Computed values

Q: What does GGA-PBEsol give for In2GaNSb2 (P3m1)?
A: The elastic-constant Debye temperature TD is 212.8 K.

Q: What does CAM-B3LYP give for OII-hafnium oxide?
A: The calculated largest energy gap near the Fermi level is 8.238 eV and the calculated HOMO-LUMO energy gap ΔEHL is 8.238 eV.
Experiment gives HfO2 (phase not stated) a band gap of 5.68 eV (approximate value).

Task: estimate the r²SCAN result for TaV3Ga2C2(11-20) surface (P3m1, trigonal) (t_film = 7.4 Å).
Answer: work function Φ 3.77 eV

Q: What does WC give for TaPd6Zn (P4/mmm, tetragonal)?
A: The calculated bandgap is 0.00 eV.

Q: What does PET-OMAD-S (machine-learned potential) give for Ti3RhPt2 (P4/mmm, tetragonal)?
A: The Hill-averaged shear modulus GH is 64.70 GPa, the Hill-averaged Young's modulus is 174.4 GPa, the second-order elastic constant C11 is 287.3 GPa, the second-order elastic constant C12 is 116.8 GPa, the second-order elastic constant C13 is 152.3 GPa and the second-order elastic constant C33 is 304.6 GPa.

Task: estimate the GGA-PBEsol result for the (10-11) surface of SrMn2F6 (P-31m) (7.0 Å film).
Answer: ionisation energy 4.41 eV

Q: What does HSE give for CsTlF2(001) surface (C2/m, monoclinic) (t_film = 10.8 Å)?
A: The mean distance to the closest neighbouring atom is 2.562 Å, the film thickness t from the outermost nuclear positions is 9.428 Å and the shortest interatomic distance is 2.369 Å.

Q: What does TM give for Y3Sc2InN6 (C2/m, monoclinic)?
A: The calculated minimum direct energy gap is 0.750 eV.

Q: What does r2SCAN-L give for Rh2PdPtO4 (P2/m, monoclinic) (remark: doubtful: it includes the strain energy of another functional's geometry)?
A: The alloy formation enthalpy from the R-3m parent compounds RhPdO2 and RhPtO2 is -0.826 meV/atom.

Task: estimate the GGA-PBEsol result for Ga2Al2S2Te3Se (P1, triclinic).
Answer: longitudinal sound velocity vl (polycrystalline) 3.397 km s⁻¹, S-wave velocity of the polycrystalline material 2.017 km s⁻¹ and elastic-constant Debye temperature TD 221.4 K

Q: What does LDA give for SrCaB4C4 (I422, tetragonal)?
A: The hole effective mass mh* harmonically averaged over directions is 0.485 m₀.

Q: What does GGA-PBEsol give for SrMg5Sn2O (Cm, monoclinic)?
A: The average volume per atom is 21.2 Å^3/atom.

Q: What does vdW-DF give for Nb3WCN3 (P3m1) (remark: doubtful: it includes the strain energy of another functional's geometry)?
A: The ΔEf is -1.00 eV per atom.

Q: What does GGA-PBEsol give for a (100) surface slab of Co3Ga (slab thickness of about 7 Å)?
A: The work function Φ is 4.80 eV.

Task: estimate the MACE-MPA-0 (machine-learned potential) result for γ-nickel orthosilicate.
Answer: bulk modulus K 250 GPa
Experiment gives it a bulk modulus of 223 GPa (γ (spinel), isothermal, Birch-Murnaghan fit with K' fixed at 4, static compression).

Task: estimate the PET-OMat-S (machine-learned potential) result for the (10-10) surface of Y3IrAg2 (P-3m1) (8.6 Å film).
Answer: specific surface energy 0.93 J/m²

Q: What does HSE give for chalcopyrite copper aluminum diselenide (I-42d, tetragonal)?
A: The lattice constant a is 5.637 Å and the lattice parameter c is 11.05 Å.
When it is measured, a = 5.6 Å (chalcopyrite, 300 K).

Q: What does r²SCAN give for Fe at the Cu position (Fe_Cu) in BaYCuNiO5 (P4mm, tetragonal) (1/4 substitution)?
A: The lattice constant a is 3.849 Å, the lattice parameter c is 7.504 Å, the average distance from the impurity site to the 5 nearest atoms is 1.919 Å and the change in average atomic volume is 1.704 %.

Q: What does LDA give for a neutral As antisite on the N site (As_N) (site 2 of 3) in Ga2NAs (Pm, monoclinic) (supercell size: 24 atoms)?
A: The DOS near EF (about ±0.4 eV) is 0.087 states/eV per atom.

Task: estimate the GGA-PBEsol result for a neutral O vacancy (site 4 of 4) in BaNpP2O8 (C2/c) (48-atom cell, from the pure elements).
Answer: formation energy E_f 4.57 eV

Q: What does mBEEF give for ordered MgS0.2Te0.8(100) surface (I-4m2, tetragonal) (t_film = 9.0 Å) (remark: doubtful: the cells may differ in a second way, such as a distortion that only some of them made, so their differences needn't come from the stated change)?
A: The ionisation energy is 6.24 eV.

Task: estimate the MACE-MPA-0 (machine-learned potential) result for Ni4Co2AuIn3 (Pm).
Answer: Hill-averaged shear modulus GH 26.84 GPa, Hill-averaged Young's modulus 73.49 GPa, highest zone-center phonon frequency of the computed cell 230.1 1/cm, Voigt-Reuss-Hill Poisson ratio ν_VRH 0.369, longitudinal sound velocity vl (polycrystalline) 3.732 km s⁻¹ and S-wave velocity of the polycrystalline material 1.701 km s⁻¹

Q: What does LDA give for Sc2BiSbO8(100) surface (Cmmm, orthorhombic) (t_film = 10.0 Å) (remark: doubtful: it includes the strain energy of another functional's geometry)?
A: The specific surface energy is 1.75 J/m².

Task: estimate the GGA-PBEsol result for Pd3Te4(10-11) surface (R-3m, rhombohedral) (t_film = 10.5 Å).
Answer: work function Φ 4.86 eV